Simulation summary

DFT (r2SCAN) predicts that AuInGeSe3 [Cmcm] has a cell volume per atom of 24.2 Å3/atom.
DFT (r2SCAN) predicts that Y2Rh5SnB2 [P4/mbm] has an E_f of -0.87 eV atom⁻¹.
r2SCAN+rVV10 gives Sc3Sb2Te [P6_3/mmc] a mean net atomic charge of Sc from Bader analysis of 1.57 e, a mean net atomic charge of Sb from Bader analysis of -1.67 e and a mean net atomic charge of Te from Bader analysis of -1.35 e.
r2SCAN+U gives La2CrSbO7 [Imma] a B/G ratio of 1.95, a longitudinal sound velocity vL of 6.79 km/s, a sound velocity vT (shear mode) of 3.75 km/s, an average elastic wave velocity vm of 4.18 km/s, a Debye temp. of 525 K and a glass limit of κ_lat of 1.4 W/(m K).
r2SCAN+rVV10 gives AuAsS [Pca2_1] a density-of-states mass md* for holes of 1.3 m₀, an effective density of states for holes at T = 300 K of 3.8e+19 cm⁻³ and an energy spacing of the two uppermost valence bands of 0.46 eV.
r2SCAN+rVV10 shifted to the HSE06 gap gives CeYTe3 [Cmcm] a theoretical absorption edge offset above Eg of 0.73 eV, a photon energy at which the direct absorption coefficient reaches 10 μm⁻¹ of 2.29 eV, an optical absorption coefficient for vertical transitions at a wavelength of 589 nm of 6.6 per μm and a η_max of an ideal 0.5 μm thick solar cell (direct transitions only) of 8.7 %.
r2SCAN+rVV10 predicts that CeBr2Cl6 [C2/c] has an electron effective mass mn* (density of states) of 35 m₀, a NC (300 K) of 5.2e+21 cm⁻³, a spacing of the two lowest CBs of 0.00 eV, a mh* of 4.3 m₀, a density-of-states mass md* for holes of 5.6 m₀ and an effective density of states for holes at T = 300 K of 3.3e+20 cm⁻³.
r2SCAN+rVV10 predicts that Th5Bi3 [P6_3/mcm] has a mean Bader atomic volume of thorium of 30.1 Å^3 and a mean Bader atomic volume of bismuth of 34.5 Å^3.